Calculated properties

InGaZnO$_4$ in a low-density amorphous state at 5.53 g/cm³, Zn atom (bonded to 4 O; 3.71 Å from the defect) at an O vacancy (charge 0; the missing O was bonded to 2 In and 1 Zn; nearest metals In at 1.6 Å, In at 1.9 Å, Zn at 3.4 Å, Zn at 3.4 Å and Zn at 3.5 Å) | DFT-r2SCAN (remark: not checked against measurements; a learned potential made the glass; with the core hole its sign may differ) | ΔE$_B$(Zn 1s, initial state) with respect to the pristine-film Zn average 0.10 eV | initial-state Zn 1s core-level binding energy shift relative to the same atom in the defect-free structure -0.28 eV
H–Ge(100)(2×1) with one Ge–H bond per dimer atom, band of the symmetric C-H stretch of CH3 bonded to N (6 modes per cell) at the reacting site after the step Ge-H* + Hf(NMe2)4 → Ge-Hf(NMe2)3* + HNMe2, slab model with a cell area of 1.3 nm² | r2SCAN+rVV10 (remark: the product may have lower forms) | intensity-weighted mean harmonic frequency 2940 cm^-1 | Morse-estimated fundamental ν$_{01}$ 2810 cm^-1 | harmonic frequency ω of the deuterated analog (D for H) 2110 cm^-1
initially bare monoclinic ZrO$_2$ (-111) surface at a HF coverage of 5.3 nm⁻², removal of one surface atom as ZrF4(g), in-plane supercell area: 1.33 nm2 | rev-vdW-DF2//r2SCAN+rVV10 (remark: not checked against measurements; a rebuilt layer, which a real surface needn't reach; an upper bound) | lowest removal energy found among the sites, with any ligands supplied by the surface 5.77 eV
Ru in No. 194, freestanding 1.35-nm-thick (11-20)-oriented thin film, [0001] transport, 10 ML slab, 300 K | RPBE on rescaled r2SCAN geometries (remark: not checked against measurements; functionals differ widely on its moments) | ballistic-limit G/W (chemical potential shift Δμ = -0.2 eV) 19.2 G₀/nm | ballistic-limit G/W (chemical potential shift Δμ = -0.1 eV) 18.8 G₀/nm | ballistic-limit G/W (chemical potential shift Δμ = +0.1 eV) 19.1 G₀/nm | ballistic-limit G/W (chemical potential shift Δμ = +0.2 eV) 21.0 G₀/nm
zinc-blende BAs, point defect $\mathrm{Ta_{i}}$ | DFT-HSE06 (remark: a lower state may be missing; this method missed its lab check on levels) | ZPL (h⁺ capture at q = 0) 1.00 eV | relaxation energy for hole capture in charge state 0 0.09 eV | photoluminescence peak energy for radiative recombination of a valence-band hole with the defect in charge state 0 0.91 eV | emission linewidth at room temperature for hole capture by the 0 charge state 0.16 eV
polar dissociation of an isolated TiHF$_2$ molecule to TiHF⁺ and F⁻ by electron impact | ωB97M-V//ωB97X-D3(BJ) (remark: not checked against measurements) | thermodynamic threshold (T = 0 K) 10.60 eV
amorphous indium gallium oxide with an atomic In:Ga ratio of 2:1, O atom (neighbours Ga at 1.93 Å (which has 5 O), In at 2.11 Å (6 O), In at 2.18 Å (5 O); 1.87 Å from the defect) at an O vacancy (charge +2; the missing O was bonded to 3 In and 1 Ga; nearest metals Ga at 2.1 Å, In at 2.2 Å, In at 2.6 Å, In at 2.6 Å and Ga at 3.3 Å) | r2SCAN ΔSCF (remark: not checked against measurements; a learned potential made the glass; without the cell's charged background, about 0.2 eV higher per unit of positive charge) | O 1s core-level binding energy shift relative to the O average in the defect-free film 0.46 eV
bare (111)-oriented rhodium surface, Cl atom (bonded to 3 Rh of the surface; one of 3 alike) of reacted PCl3 (split into P (on Rh) and 3 × Cl (on Rh)), θ = 1.01 nm⁻² | r2SCAN on r2SCAN+rVV10 geometries (remark: other products may be lower) | ground-state partial charge on Cl from Bader analysis -0.39 e | QTAIM charge of Cl in the presence of the core hole, including the hole's charge 0.00 e | adsorbate's uptake of Bader electrons in response to core ionisation (overstates the charge transfer) 0.71
SiH$_4$ on rutile TiO$_2$(110) with a fluorinated surface of 5.2 terminal and 5.2 bridging F per nm², adsorbed as the whole molecule, 0.87 per square nanometre | RPA@PBEsol//r2SCAN+rVV10 (remark: not checked against measurements; depends on the slab's thickness; the surface is metastable, as it has a lower form; at best metastable, as a reacted form is lower in r2SCAN+rVV10) | adsorbate binding energy E$_b$ (more negative = stronger binding) -0.14 eV
gas-phase reaction SiO → O + Si | a collision-limit estimate on ωB97M-V//PBE0-D3(BJ) with Lindemann falloff (remark: not checked against measurements) | common logarithm of an upper bound to k in s⁻¹ at 300 °C, N$_2$ bath gas at 100 Pa -65.5
bare NiAl(110) slab, reaction RuCp2 → Ru(C5H5)* + C5H5* (RuCp2 = bis(cyclopentadienyl)ruthenium), 0.92 nm² periodic slab model | r2SCAN+rVV10 (remark: this method missed its lab check on barriers; a higher saddle may lie on the way; a lower path may exist; other bonds change too; the saddle covers only part of the step) | reaction barrier from the adsorbed state 1.58 eV | apparent barrier (transition state vs. separated reactants) 0.93 eV
the reaction Ta(HN(CH3)2)(NH2)* → Ta(NH2)* + HN(CH3)2* on N-terminated ε-TaN(10-11) | rev-vdW-DF2 (remark: the barrier may be too low, as DFT didn't follow the whole path) | d(Ta–N) at the transition state for the bond being cleaved 3.39 Å | imaginary frequency of the transition state (magnitude, rigid slab) 56 cm^-1 | Q$_{ads}$^TS (Bader, net) 0.72 e | ZPE(TS) − ZPE(reactant state) -0.07 eV
an isolated pair of neutral Mg and K atoms, lowest electronic state found, classical scattering by the repulsive part of the potential, by centre-of-mass energy | scalar-relativistic LDA (remark: not checked against measurements) | momentum-transfer cross section at 100 eV 3.17 Å² | momentum-transfer cross section at 300 eV 1.59 Å² | momentum-transfer cross section at 1000 eV 0.712 Å² | momentum-transfer cross section at 3000 eV 0.295 Å²
H-precovered 4H-SiC(000-1) surface with bilayer steps, bare only where the reaction needs open sites, reaction NH2* → NH* + H* (decomposition of an adsorbed fragment; the group's H moves to a surface Si atom that is two bonds from its site) at two neighbouring atoms of a step's edge (Si-NH2 and bare Si), 2.62 nm² simulation cell | HSE06-D3(BJ)//r2SCAN+rVV10 with a CCSD(T) cluster correction (remark: r2SCAN+rVV10 missed its lab check on barriers) | activation energy 1.89 eV | activation energy for the back reaction 0.97 eV
β-Si3N4(0001) with 6.0 NH2 and 6.0 NH per nm², band of the antisymmetric N-H stretch of weakly hydrogen-bonded NH2 bonded to Si (one mode per cell) at the reacting site after the step N-H* + HfCp(NMe2)3 → N-Hf(C5H5)(NMe2)2* + HNMe2, 1.5 nm² cell | r2SCAN+rVV10 (remark: not checked against measurements; the product may have lower forms) | infrared intensity per cell for polarization perpendicular to the surface 6.7 km/mol
bulk ZnO (P63mc) in which cadmium occupies 6.25% of the zinc positions (impurity density 2.6×10²¹ cm⁻³), periodically doped with neutral impurities, r2SCAN cell parameters from before doping, excluding SOC | DFT-r2SCAN (remark: not checked against measurements) | cell volume times rms matrix element of the dopant potential between conduction states separated by 0.60 Å⁻¹ and lying 1.05 eV from the band edge 42 eV Å³